compound, symmetry, system, functional, result, experimental value
Hf3TaFe8, P3m1, (11-21) surface, r²SCAN, E_surf 2.76 J/m2, -
AgGeSiTe₄, P4/nmm, -, r2SCAN+rVV10, total magnetic moment per atom 0.00 μB per atom, -
CoSc₂VN₄, P2₁/c, -, "the learned potential PET-OMATPES, at its own relaxed structure and not DFT's", "volume V after geometry optimisation with a machine-learned force field 9.93 Å3/atom; formation energy from a machine learning potential at its own optimized geometries -1.309 eV per atom; ML-potential decomposition energy (negative if stable, all structures relaxed with the same potential) 102 meV per atom", -
Hg₄SiO₄, P-1, -, r2SCAN+rVV10, mean atomic volume 17.5 Å3/atom, -
Sb₅B₂₂N₂₂H₂Br₇F₂, P1, -, r2SCAN+rVV10, total magnetic moment per atom 0.00 μB per atom, -
NbCr₂AlC₂, P6₃/mmc, "double counting: fixed, bands: r2scan, kelvin: 600", "r2SCAN+DMFT at 600 K with a fixed double counting, paramagnetic", DMFT gap in the paramagnetic phase 0.0 eV; maximum persistent local magnetic moment along one axis in the paramagnetic state (DMFT) 0.82 Bohr magnetons; maximum root-mean-square z component of the instantaneous local moment in DMFT 2.10 Bohr magnetons, -
Na4TiO4, P-1, -, r2SCANh, total magnetic moment per atom 0.00 μB per atom, -
Pb₆Se₅, C2/m, -, r2SCAN+rVV10, compression modulus 41 GPa, -
Ga₂SiS₅, I222, -, r2SCAN+rVV10, mean atomic volume 21.1 Å3/atom, -
TiTa3C, Pmn21, -, r²SCAN, mean atomic volume 15.4 Å3/atom, -
La4CuMn3P3O4Te, P4/nmm, -, r²SCAN, compression modulus 77 GPa, -
Lu₂TiO₅, C2/m, spin-unpolarized, r²SCAN, calculated Eg (direct) 3.03 eV, -
NO₂, P1, (110) slab, r2SCAN+rVV10, E_surf 0.12 J/m2, -
Mg3Ta2N4, Pmn21, -, r²SCAN, ρ_calc 7.85 g/cm³; ΔE vs. competing phases 42 meV per atom; cohesive energy of the solid 5.64 eV per atom; DOS at the Fermi level 0.14 per eV per atom, -
TiSnWO₇, P2₁/c, -, r2SCAN+rVV10, ΔEf -2.51 eV per atom, -
K₃TlAt₄, P6₃/mmc, -, r2SCAN+rVV10, ΔEf -1.16 eV per atom, -
KMoAsS, R3m, -, derived from AFQMC on cohesion (with the RPA's size correction), electron correlation contribution to the cohesive energy 3.25 eV per atom, -
hexacelsian (BaAl₂Si₂O₈), P-3, -, r2SCAN+rVV10, modulus of rigidity 39 GPa; Young's modulus E 102 GPa, "BaAl2Si2O8 (celsian, C2/c): Young's modulus = 100 GPa (ceramic, 298 K, flexural modulus, flexure)"
V4BeC4, I4/m, -, GGA-PBEsol, compression modulus 227 GPa, -
BaCoInO₄, C2/c, -, r2SCAN+U, calculated Eg (direct) 0.87 eV, -
SbSeS, C2/m, spin-unpolarized, r2SCAN+rVV10, ρ_calc 5.13 g/cm³; cohesive energy of the solid 3.10 eV per atom, -
InNbWN₄, P-1, -, r²SCAN, ΔEf -0.54 eV per atom, -
NaLiCdGe, Pnma, -, r²SCAN, ΔEf -0.27 eV per atom, -
Fe6Zn, I4/mmm, -, r²SCAN, ρ_calc 7.92 g/cm³; ΔE vs. competing phases 21 meV per atom; cohesive energy of the solid 4.19 eV per atom; DOS at the Fermi level 0.57 per eV per atom, -
CoPd5Te, P4/mmm, -, r²SCAN, modulus of rigidity 50 GPa; Young's modulus E 135 GPa, -
MnTh₂N₃, Immm, -, GGA-PBEsol, ΔEf -1.48 eV per atom, -
SrNi₄Si, Cmcm, -, r²SCAN, total magnetic moment per atom 0.00 μB per atom, -
LiTi₂Fe₂Rh₄Ga₃, P-3m1, -, GGA-PBEsol, modulus of rigidity 98 GPa; Young's modulus E 252 GPa, -
WSb₂Se₅, P2₁/c, -, r2SCAN+rVV10, calculated electronic band gap 0.65 eV, -
Cs2RbFeBr5F, Cm, -, r2SCAN+U, compression modulus 16 GPa, -
Cs₇(CN)Br₆, R3, -, r²SCAN, total magnetic moment per atom 0.00 μB per atom, -
CoAl₂Se₄, Pna2₁, -, r2SCAN+rVV10, calculated electronic band gap 1.53 eV, -